{"compound": "Mg2AlTaO6", "space_group": "R3", "method": "r2SCAN+rVV10", "net magnetic moment [μB per atom]": 0.00}
{"compound": "RbPt2B", "space_group": "P4/mmm", "system": "wavelength: 633, thickness: 10", "method": "PBEsol, from the optical spectrum", "plasma energy of the free electrons [eV]": 3.03}
{"compound": "MgCuYS3", "space_group": "Cmcm, orthorhombic", "method": "DFT-r2SCAN", "computed Kane energy of the transition across the least direct gap [eV]": 0.10}
{"compound": "CaLi2SiO4", "space_group": "I-42m, tetragonal", "method": "PBEsol, for one domain at 0 K", "size of the longitudinal piezoelectric coefficient d along c [pC/N]": 0.0}
{"compound": "AlNaSiTe4", "space_group": "I222, orthorhombic", "method": "r2SCAN+rVV10", "net magnetic moment [μB per atom]": 0.00}
{"compound": "PtB", "space_group": "P6_3/mmc, hexagonal", "method": "DFT-r2SCAN", "formation energy [eV per atom]": 0.03}
{"compound": "AlZrSc2C2", "space_group": "P6_3/mmc, hexagonal", "system": "wavelength: 633, thickness: 10", "method": "PBEsol, for the best-conducting or the mean polarisation", "remark": "above a zero of ε1 at 2.21 eV that is too damped to count", "energy of the lowest plasmon for the best-conducting or the mean polarisation [eV]": 15.17}
{"compound": "BeLa2O4", "space_group": "Pnma, orthorhombic", "method": "DFT-r2SCAN", "remark": "without LO-TO splitting", "highest zone-center phonon frequency [cm⁻¹]": 1033}